Calculations on an O atom (neighbours In at 2.12 Å (which has 6 O), In at 2.16 Å (6 O), In at 2.17 Å (6 O), In at 2.26 Å (5 O)) in amorphous In-Ga-Zn oxide (In:Ga:Zn = 4:1:1) (defect-free, quenched sample 5) with LAK ΔSCF on r²SCAN geometries (remark: not checked against measurements; a learned potential made the glass) yield a core-level O 1s binding-energy shift (relative to its element's mean in the defect-free film) of 0.10 eV.

Calculations on a gain peak (mostly the symmetric C-H stretch of CH2 bonded to C and Ru) in the infrared difference spectrum (after less before, reacting groups only, field normal to the surface, 20 cm-1 line width) of the step Ru(dmbd)(CO)3 → Ru(dmbd)(CO)2* + CO* (dmbd = 2,3-dimethylbutadiene) on bare Mo(110) (1.1 nm² cell) with r²SCAN+rVV10 (remark: such values missed their lab check in r2SCAN+rVV10; the product may have lower forms) yield a harmonic wavenumber of 3110 cm-1.

Calculations on a Zr–vacancy defect pair (Zr_{Hf}–V_{O}) in polar orthorhombic HfO₂ (space group Pca2₁) (charge -1, spin 1/2, on the O site with 4 Hf at a mean 2.18 Å, about C1 symmetry, nucleus: Hf with 7 O at 2.04 to 2.22 Å, 3.93 Å from the atom with the most spin) with r²SCAN on HSE06 geometries (remark: the electron may be partly the host's own) yield a net spin on the atom (in its Voronoi cell) of 0.005 electrons.

With RPBE + harmonic transition-state theory on rescaled r²SCAN geometries and vibrations, we obtain for Bᵢ diffusion in orthorhombic TiSi₂ (space group Cmcm) (B kicks out Si and occupies its site en route, parallel to [001], the direction of fastest transport, in 1 bar B₂H₆ + 1 bar H₂, dilute-solution approximation, ignoring compound precipitation) (remark: not checked against measurements; one hop wasn't confirmed by a DFT saddle, so a barrier may be higher; reaching this path from the most stable site may cost more) a log10 of the permeability in atoms/(m s) (100 °C) of -18.4, a log10 of the permeability in atoms/(m s) (400 °C) of 1.9 and a log10 of the permeability in atoms/(m s) (800 °C) of 11.5.

With PBEsol on rescaled r²SCAN geometries, we obtain for an added chlorine atom in amorphous Ru₈₀P₂₀ (one model cell, bottleneck saddle of the easiest infinite path, saddle neighbours Ru 2.25/2.27/2.29/2.37 Å, ZPE not included) (remark: not checked against measurements; a site's energy may be too low, if the glass itself settled; a most stable site has a host atom moved to another place, and a lower one may have been missed; for H in metallic glasses such barriers are mostly above the measured ones; a learned potential made the glass) an activation energy of diffusion of 2.14 eV.

Calculations on a Ga atom (bonded to 4 O; 3.77 Å from the defect) at an O vacancy (charge +2; the missing O was bonded to 2 Ga and 2 Zn; nearest metals Ga at 1.8 Å, Ga at 2.0 Å, Zn at 2.1 Å, Zn at 2.6 Å and Zn at 3.4 Å) in gallium zinc oxide (amorphous, 1 Ga per 1 Zn) with HSE06 on r²SCAN geometries (remark: such values missed their lab check; a learned potential made the glass) yield a quadrupole coupling C_Q of ⁷¹Ga of 15.6 MHz.

With rev-vdW-DF2, we obtain for Co(CH2CHCH2)(CO)3 adsorbed on Co/Si-terminated CoSi(100) precovered with 2.6 N(CH3)2 per nm² (1.56 nm² cell) (remark: an adsorbed state may be short-lived) a net Bader charge on the adsorbate of -1.05 e, a work function change on adsorption of 0.05 eV and a highest harmonic wavenumber of the adsorbate of 3134 cm-1.

With G0W0@ωB97X-D3(BJ)//ωB97X-D3(BJ), we obtain for gaseous SiF3(NHtBu) (name: (tert-butylamino)trifluorosilane) a binding energy of occupied level 1 (counted from the highest, with levels of like energy grouped) of 10.1 eV, a binding energy of occupied level 2 (counted from the highest, with levels of like energy grouped) of 12.3 eV, a binding energy of occupied level 3 (counted from the highest, with levels of like energy grouped) of 12.7 eV, a binding energy of occupied level 4 (counted from the highest, with levels of like energy grouped) of 13.4 eV, a binding energy of occupied level 5 (counted from the highest, with levels of like energy grouped) of 13.6 eV and a binding energy of occupied level 6 (counted from the highest, with levels of like energy grouped) of 14.0 eV.

Calculations on the gas-phase dissociative ionization e⁻ + Nb(SiMe3)F4 → NbF4 + SiMe3⁺ + 2 e⁻ with B2GP-PLYP-D3(BJ)//ωB97X-D3(BJ) (remark: not checked against measurements) yield a thermochemical threshold energy at 0 K of 8.27 eV.

Calculations on the dissociation of adsorbed Si₂Cl₆ into adsorbed SiCl₂SiCl₃ and Cl on the F-covered, Si-terminated Mo₃Si(110) surface (14.8 F nm⁻²) (supercell area of 1.35 nm²) with r²SCAN+rVV10//rev-vdW-DF2 (remark: the same calculation in rev-vdW-DF2 missed its lab check on clean surfaces' barriers; the surface itself rearranges; the layer rearranges into a lower form than its reference; the layer has a lower arrangement that the search missed; counts from the reactant's rearranged layer; the top may be too high, as its layer is in a higher form than the reactant's; may include a further rebuilding of the surface; a lower path may have been missed) yield an activation barrier from the adsorbed reactant of 2.32 eV.

Calculations on the GeF₃-NHGe(OH)₃ + HCl reaction in water (Ge–N cleavage, cluster model of an oxidized Ge nitride surface) (explicit solvation by 3 extra waters, 1 molar etchant in preassociated form, associative channel) with ωB97M-V/C-PCM//B3LYP-D4 (remark: this method missed its lab check; the change with temperature is unreliable; rough, as its top isn't a saddle) yield a log10 of the Eyring rate per bond in s⁻¹ (80 °C, 1 mol/L of preassociated etchant) of 4.8.

With DD-PBE0 on HSE06 geometries, we obtain for substitutional Pd on the Ti site (Pd_{Ti}) in rutile TiO₂ (space group P4₂/mnm) (charge +1, spin 1/2, about C1 symmetry, nucleus: Ti with 6 O at 1.89 to 2.04 Å, 4.57 Å from the atom with the most spin) (remark: hardly checked against measurements for such a metal; a lower, rearranged state exists) an isotropic ⁴⁷Ti hyperfine coupling a of -0.37 MHz and an axial ⁴⁷Ti hyperfine coupling b (A∥ = a + 2b) of -0.14 MHz.